First-principles data

crystal  symmetry  theory  remark  B/G  longitudinal sound velocity v_L [km/s]  shear sound velocity [km/s]  Debye sound velocity v_D [km/s]  Debye temperature [K]  minimal lattice thermal conductivity (k_min) [W/mK]  experiment
ZrTi2NiPd3As4  Pm  DFT-r2SCAN  metallic, and in good metals electrons carry most of the heat  2.38  5.27  2.74  3.07  357  0.92  -
RuAsSe  P2_1, No. 4  DFT-r2SCAN  -  1.47  5.92  3.54  3.92  447  1.1  -
Ba8Ca2Mg  C2/m  DFT-r2SCAN  -  1.64  2.41  1.40  1.55  120  0.20  -
SnSr2  Pnma, No. 62  DFT-r2SCAN  -  1.67  3.37  1.95  2.16  191  0.36  -
Rh5ScY2B2  P4/mbm, No. 127  DFT-r2SCAN  metallic, and in good metals electrons carry most of the heat  2.08  5.72  3.10  3.45  418  1.1  -
CaZrTaIr2  I-4m2  DFT-r2SCAN  metallic, and in good metals electrons carry most of the heat  3.17  4.38  2.06  2.32  249  0.61  -
CuTbS2  P2_1/c, No. 14  DFT-r2SCAN  -  1.92  4.84  2.68  2.99  335  0.81  -
CrCuSrS3  Cmcm, No. 63  DFT-r2SCAN  -  1.73  5.34  3.05  3.39  381  0.90  -
TcBa2NaH6  Fm-3m, No. 225  DFT-r2SCAN  -  1.68  4.40  2.54  2.82  351  0.92  -
B2SO6  Ibam  DFT-r2SCAN  -  1.45  7.42  4.45  4.92  689  2.0  -
Ag6SbAsS6  R3, No. 146  DFT-r2SCAN  -  3.30  2.84  1.32  1.49  157  0.38  -
GaZn2Sc2  Cmmm, No. 65  DFT-r2SCAN  metallic, and in good metals electrons carry most of the heat  1.70  5.26  3.02  3.36  384  0.93  -
TiS2  R-3m  r²SCAN+rVV10  -  1.97  4.65  2.56  2.85  313  0.74  TiS2 (P-3m1): Debye temperature = 234 K (calorimetric, from T^3 term, counting one atom per mole, low-temperature heat capacity)
SnPdTe3  C2/m, No. 12  r²SCAN+rVV10  -  2.01  2.59  1.42  1.58  147  0.30  -
IrV2Si2  P4/mbm, No. 127  DFT-r2SCAN  metallic, and in good metals electrons carry most of the heat  1.47  6.44  3.85  4.26  529  1.4  -
MnNbTaB4  Imm2, No. 44  DFT-r2SCAN  metallic, and in good metals electrons carry most of the heat  1.30  7.69  4.73  5.22  729  2.1  -
TiO2  P3_121, No. 152  DFT-r2SCAN  -  0.70  2.95  2.07  2.25  256  0.58  TiO2 (phase not stated): longitudinal speed of sound = 9.26 km/s (298 K), Debye temperature = 760 K (calorimetric, low-temperature limit); TiO2 (rutile, P42/mnm): transverse speed of sound = 5.4 km/s (single crystal)
KWO(P2O7)  P21/c  r²SCAN+U  -  1.68  4.21  2.42  2.69  329  0.85  -
SmKHP3O10  P-1, No. 2  DFT-r2SCAN  -  1.58  4.70  2.75  3.05  385  1.0  -
TiZrSbP  P-6m2, No. 187  DFT-r2SCAN  metallic, and in good metals electrons carry most of the heat  1.62  5.96  3.47  3.85  425  0.99  -
C4H12Cu3Mo2N2O10  P-1  r²SCAN+U+rVV10  -  2.09  4.96  2.68  3.00  431  1.3  -
InTi4C2Sb  P-6m2, No. 187  DFT-r2SCAN  metallic, and in good metals electrons carry most of the heat  1.56  6.45  3.79  4.20  507  1.3  -
MnBaSbF  P4/nmm, No. 129  r²SCAN+rVV10  -  1.75  3.86  2.20  2.44  251  0.55  -
Ga2CaAs2O7  R32, No. 155  DFT-r2SCAN  -  2.90  5.06  2.46  2.76  332  0.91  -
Nb2TiC3  C2/m, No. 12  DFT-r2SCAN  metallic, and in good metals electrons carry most of the heat  1.39  9.19  5.57  6.15  826  2.3  -
Cu8K3S6  C2/m, No. 12  DFT-r2SCAN  metallic, and in good metals electrons carry most of the heat  2.45  3.95  2.03  2.28  257  0.64  -
Co3Zn2O8  P-1, No. 2  r²SCAN+U  -  3.36  6.40  2.95  3.33  463  1.5  -
Pb3AgZr5  P6_3/mcm, No. 193  DFT-r2SCAN  metallic, and in good metals electrons carry most of the heat  2.09  4.27  2.31  2.57  272  0.62  -
NiRuSe4  P21/c  DFT-r2SCAN  -  1.41  5.31  3.20  3.54  402  0.95  -
La3Ir4Al7  C2/m  DFT-r2SCAN  metallic, and in good metals electrons carry most of the heat  3.05  4.34  2.08  2.33  259  0.66  -
PdIrTi2  P4/mmm, No. 123  DFT-r2SCAN  metallic, and in good metals electrons carry most of the heat  2.54  5.28  2.69  3.01  362  0.97  -
RhCoZrSi2  I-4m2, No. 119  DFT-r2SCAN  metallic, and in good metals electrons carry most of the heat  1.67  6.71  3.87  4.30  526  1.4  -